DFT results

| Formula | Case | Theory | Remark | Result |
|---|---|---|---|---|
| formation of MoOCl₂ and CO₂ from MoO₂Cl₂ and CO by gas-phase O-atom transfer | - | ωB97X-D3(BJ) | - | entropy of activation at 298 K and 1 bar relative to the separated reactants on the triplet path -123.8 J/(mol K); vibrational zero-point energy of the triplet transition state relative to that of the isolated reactants 0.9 kJ/mol |
| bimolecular gas-phase addition step SiH₄ + VOCl₃ → VH(SiH₃O)Cl₃ | - | ωB97X-D3(BJ) | - | S(TS) − S(separated reactants) at 298 K and 1 bar on the singlet spin surface -138.7 J/(mol K); zero-point energy correction to the activation enthalpy from separated reactants (singlet pathway) 6.2 kJ/mol |
| formation of Co(C₂H₅)I(CO)₃ from Co(CO)₃ and CH₃CH₂I by gas-phase oxidative addition | - | ωB97X-D3(BJ) | - | activation entropy at 298 K and 1 bar relative to the separated reactants on the doublet surface -166.8 J/(mol K); ZPVE term in the enthalpy barrier for the doublet channel with respect to infinitely separated reactants -1.2 kJ/mol |
| gas-phase silylation Mo((CH3)3CN)2(N(CH3)2)2 + Si2H6 → Mo((CH3)3CN)2(N(CH3)2)(SiH3) + SiH3N(CH3)2 | - | ωB97X-D3(BJ) | - | S(TS) − S(separated reactants) at 298 K and 1 bar on the singlet spin surface -234.8 J/(mol K); zero-point energy correction to the activation enthalpy from separated reactants (singlet pathway) 15.9 kJ/mol |
| gas-phase reaction Al(CH3CH(CH3)O)(CH3)2 + Si(OH)(CH3)(OSiH3)2 → Al(OSi(CH3)(OSiH3)2)(CH3CH(CH3)O)(CH3) + CH4 | second reactant: a molecular model of a silanol beside a methyl; surface modeled: a low-k organosilicate | ωB97X-D3(BJ) | - | S(TS) − S(separated reactants) at 298 K and 1 bar on the singlet spin surface -256.7 J/(mol K); zero-point energy correction to the activation enthalpy from separated reactants (singlet pathway) 2.2 kJ/mol |
| abstraction WF₅(g) + H(g) → WF₄(g) + HF(g) | - | ωB97X-D3(BJ) | spin-contaminated | S(TS) − S(separated reactants) at 298 K and 1 bar on the singlet spin surface -114.7 J/(mol K); zero-point energy correction to the activation enthalpy from separated reactants (singlet pathway) 6.8 kJ/mol |
| gas-phase reaction HfCl4 + Si(OH)(OSiH3)3 → Hf(OSi(OSiH3)3)Cl3 + HCl | second reactant: a molecular model of a lone silanol; surface modeled: silica | ωB97X-D3(BJ) | another of the model's groups binds in the highest saddle, which may lie too low | S(TS) − S(separated reactants) at 298 K and 1 bar on the singlet spin surface -222.5 J/(mol K); zero-point energy correction to the activation enthalpy from separated reactants (singlet pathway) -4.7 kJ/mol |
| formation of Rh(SiH₃)₂Cl(PF₃)₂ from RhCl(PF₃)₂ and Si₂H₆ by gas-phase oxidative addition | - | ωB97X-D3(BJ) | - | S(TS) − S(separated reactants) at 298 K and 1 bar on the singlet spin surface -182.8 J/(mol K); zero-point energy correction to the activation enthalpy from separated reactants (singlet pathway) 4.5 kJ/mol |
| the gas-phase abstraction Ir(acac)(cod) + OH → Ir(cyclo[CH2CH2CHCHCH2CHCHCH])(acac) + H2O | acac: acetylacetonate, cod: 1,5-cyclooctadiene | ωB97X-D3(BJ) | - | activation entropy at 298 K and 1 bar relative to the separated reactants on the doublet surface -135.1 J/(mol K); ZPVE term in the enthalpy barrier for the doublet channel with respect to infinitely separated reactants -2.7 kJ/mol |
| gas-phase ligand exchange between MoOCl₄ and Al(C₂H₅)₃ to form MoO(C₂H₅)Cl₃ and Al(C₂H₅)₂Cl | - | ωB97X-D3(BJ) | - | S(TS) − S(separated reactants) at 298 K and 1 bar on the singlet spin surface -201.1 J/(mol K); zero-point energy correction to the activation enthalpy from separated reactants (singlet pathway) 8.3 kJ/mol |
| the gas-phase protolysis B(CH3)3 + HCl → BCl(CH3)2 + CH4 | - | ωB97X-D3(BJ) | - | S(TS) − S(separated reactants) at 298 K and 1 bar on the singlet spin surface -156.0 J/(mol K); zero-point energy correction to the activation enthalpy from separated reactants (singlet pathway) 7.3 kJ/mol |
| homogeneous gas-phase protolytic reaction between Ga(C₂H₅)₃ and HI producing Ga(C₂H₅)₂I and C₂H₆ | - | ωB97X-D3(BJ) | - | S(TS) − S(separated reactants) at 298 K and 1 bar on the singlet spin surface -151.7 J/(mol K); zero-point energy correction to the activation enthalpy from separated reactants (singlet pathway) 4.0 kJ/mol |
| the gas-phase oxidative addition Ir(CH2CHCH2)(CO)2 + SiH2Cl2 → IrH(CH2CHCH2)(SiHCl2)(CO)2 | - | ωB97X-D3(BJ) | - | S(TS) − S(separated reactants) at 298 K and 1 bar on the singlet spin surface -170.8 J/(mol K); zero-point energy correction to the activation enthalpy from separated reactants (singlet pathway) 1.7 kJ/mol |
| gas-phase insertion pathway from SiH₂I₂ + SiCl₂ to SiHCl₂SiHI₂ | - | ωB97X-D3(BJ) | - | S(TS) − S(separated reactants) at 298 K and 1 bar on the singlet spin surface -172.2 J/(mol K); zero-point energy correction to the activation enthalpy from separated reactants (singlet pathway) -0.3 kJ/mol |
| gas-phase abstraction reaction of AlH(CH₃)₂ with OH to give AlH(CH₂)(CH₃) and H₂O | - | ωB97X-D3(BJ) | - | activation entropy at 298 K and 1 bar relative to the separated reactants on the doublet surface -152.0 J/(mol K); ZPVE term in the enthalpy barrier for the doublet channel with respect to infinitely separated reactants 1.5 kJ/mol |
| gas-phase reaction Ta((CH₃)₃CN)(N(CH₃)₂)3 + N₂H₄ → Ta((CH₃)₃CNH)(N(CH₃)₂)3(NH₂NH) | - | ωB97X-D3(BJ) | - | S(TS) − S(separated reactants) at 298 K and 1 bar on the singlet spin surface -172.2 J/(mol K); zero-point energy correction to the activation enthalpy from separated reactants (singlet pathway) -6.8 kJ/mol |
| protolysis reaction MoF₆(g) + (CH₃)₂NNH₂(g) → Mo(CH₃N(CH₃)NH)F₅(g) + HF(g) | - | ωB97X-D3(BJ) | - | S(TS) − S(separated reactants) at 298 K and 1 bar on the singlet spin surface -190.1 J/(mol K); zero-point energy correction to the activation enthalpy from separated reactants (singlet pathway) 0.2 kJ/mol |
| gas-phase protolysis Ir(C2H4)2Cp + HCOOH → Ir(C2H4)2(HCOO) + CpH | - | ωB97X-D3(BJ) | - | S(TS) − S(separated reactants) at 298 K and 1 bar on the singlet spin surface -185.3 J/(mol K); zero-point energy correction to the activation enthalpy from separated reactants (singlet pathway) -9.3 kJ/mol |
| gas-phase oxygen transfer MoCp2 + N2O → MoOCp2 + N2 | - | ωB97X-D3(BJ) | spin-contaminated | S(TS) − S(separated reactants) at 298 K and 1 bar on the singlet spin surface -181.1 J/(mol K); zero-point energy correction to the activation enthalpy from separated reactants (singlet pathway) 4.3 kJ/mol |
| the gas-phase protolysis BBr3 + HI → BBr2I + HBr | - | ωB97X-D3(BJ) | - | S(TS) − S(separated reactants) at 298 K and 1 bar on the singlet spin surface -135.9 J/(mol K); zero-point energy correction to the activation enthalpy from separated reactants (singlet pathway) -4.0 kJ/mol |
| gas-phase reaction Hf(CH3O)(MeCp)2(CH3) + SiH3OH → Hf(OSiH3)(CH3O)(MeCp)2 + CH4 | second reactant: a molecular model of a lone silanol, in its smallest model; surface modeled: silica | ωB97X-D3(BJ) | - | S(TS) − S(separated reactants) at 298 K and 1 bar on the singlet spin surface -208.4 J/(mol K); zero-point energy correction to the activation enthalpy from separated reactants (singlet pathway) 1.8 kJ/mol |
| gas-phase ligand exchange between SiH₂I₂ and AlH₃ to form SiH₃I and AlH₂I | - | ωB97X-D3(BJ) | - | S(TS) − S(separated reactants) at 298 K and 1 bar on the singlet spin surface -148.5 J/(mol K); zero-point energy correction to the activation enthalpy from separated reactants (singlet pathway) 10.8 kJ/mol |
| formation of RuH(CH₃)(CO)₄ from Ru(CO)₄ and CH₄ by gas-phase oxidative addition | - | ωB97X-D3(BJ) | - | S(TS) − S(separated reactants) at 298 K and 1 bar on the singlet spin surface -135.7 J/(mol K); zero-point energy correction to the activation enthalpy from separated reactants (singlet pathway) -1.6 kJ/mol |
| gas-phase conversion of Al(CH₃)₂Cl to Al(SiH₃)(CH₃)₂ via silylation by SiH₄ with release of HCl | - | ωB97X-D3(BJ) | - | S(TS) − S(separated reactants) at 298 K and 1 bar on the singlet spin surface -134.9 J/(mol K); zero-point energy correction to the activation enthalpy from separated reactants (singlet pathway) -3.2 kJ/mol |
| gas-phase ligand exchange between SiCl₄ and Al(C₂H₅)₃ to form SiCl₃CH₂CH₃ and Al(C₂H₅)₂Cl | - | ωB97X-D3(BJ) | - | S(TS) − S(separated reactants) at 298 K and 1 bar on the singlet spin surface -195.0 J/(mol K); zero-point energy correction to the activation enthalpy from separated reactants (singlet pathway) 8.3 kJ/mol |
| gas-phase reaction MoO2Br2 + B(OH)(OSiH3)2 → MoO2(OB(OSiH3)2)Br + HBr | second reactant: a molecular model of boron's hydroxyl; surface modeled: silica | ωB97X-D3(BJ) | another of the model's groups binds in the highest saddle, which may lie too low | S(TS) − S(separated reactants) at 298 K and 1 bar on the singlet spin surface -183.5 J/(mol K); zero-point energy correction to the activation enthalpy from separated reactants (singlet pathway) -12.9 kJ/mol |
| the gas-phase ligand exchange SnCl4 + Al(C2H5)3 → Sn(C2H5)Cl3 + Al(C2H5)2Cl | - | ωB97X-D3(BJ) | - | S(TS) − S(separated reactants) at 298 K and 1 bar on the singlet spin surface -186.2 J/(mol K); zero-point energy correction to the activation enthalpy from separated reactants (singlet pathway) 7.1 kJ/mol |
| gas-phase conversion of Nb(CH₃)₃Cl₂ to Nb(SiH₃)(CH₃)₂Cl₂ via silylation by SiH₄ with release of CH₄ | - | ωB97X-D3(BJ) | - | S(TS) − S(separated reactants) at 298 K and 1 bar on the singlet spin surface -162.2 J/(mol K); zero-point energy correction to the activation enthalpy from separated reactants (singlet pathway) 12.6 kJ/mol |
| gas-phase ligand exchange between ZrCl₄ and SiH(CH₃)₃ to form ZrHCl₃ and SiCl(CH₃)₃ | - | ωB97X-D3(BJ) | - | S(TS) − S(separated reactants) at 298 K and 1 bar on the singlet spin surface -161.7 J/(mol K); zero-point energy correction to the activation enthalpy from separated reactants (singlet pathway) 3.5 kJ/mol |
| gas-phase ligand exchange Pt(CH3)3Cp + SiH2Cl2 → Pt(CH3)2CpCl + SiH2ClCH3 | - | ωB97X-D3(BJ) | - | S(TS) − S(separated reactants) at 298 K and 1 bar on the singlet spin surface -200.6 J/(mol K); zero-point energy correction to the activation enthalpy from separated reactants (singlet pathway) 3.4 kJ/mol |
| formation of IrH(NH₂)Cl(CO)₂ from IrCl(CO)₂ and NH₃ by gas-phase oxidative addition | - | ωB97X-D3(BJ) | - | S(TS) − S(separated reactants) at 298 K and 1 bar on the singlet spin surface -160.7 J/(mol K); zero-point energy correction to the activation enthalpy from separated reactants (singlet pathway) -1.7 kJ/mol |
| the gas-phase ligand exchange HfCl4 + SiH2I2 → HfCl3I + SiH2ClI | - | ωB97X-D3(BJ) | - | S(TS) − S(separated reactants) at 298 K and 1 bar on the singlet spin surface -168.0 J/(mol K); zero-point energy correction to the activation enthalpy from separated reactants (singlet pathway) 2.9 kJ/mol |